First-principles data

At the r²SCAN level, the (210) surface plane of orthorhombic Pd4BH3 [Pbam, No. 55] (remark: perhaps lowered by a distortion) shows a surface energy σ of 0.81 J m-2.
According to r²SCAN, the (110) surface plane of B1 barium monotelluride has a surface energy σ of 0.45 J m-2.
According to r²SCAN, the (110) surface plane of cubic Y3Al3Cr2O12 [Ia-3d, No. 230] (remark: may be polar) has a surface energy σ of 2.03 J m-2.
At the r²SCAN+rVV10 level, the (211) surface plane of tetragonal BiZnAlSe4 [P4/nnc, No. 126] shows a surface energy σ of 0.43 J m-2.
At the r²SCAN level, the (130) surface plane of tetragonal SrW4C4 [I4/m, No. 87] shows a surface energy σ of 2.01 J m-2.
At the r²SCAN level, the (151) surface plane of orthorhombic Fe2Pt3 [Fdd2, No. 43] shows a surface energy σ of 1.78 J m-2.
According to r²SCAN, the (101) surface plane of orthorhombic ZrMoN2 [Pnma, No. 62] has a surface energy σ of 2.03 J m-2.
At the r²SCAN+rVV10 level, the (11-22) surface plane of hexagonal LiGa3SnP4 [P63mc, No. 186] (remark: may be polar) shows a surface energy σ of 1.10 J m-2.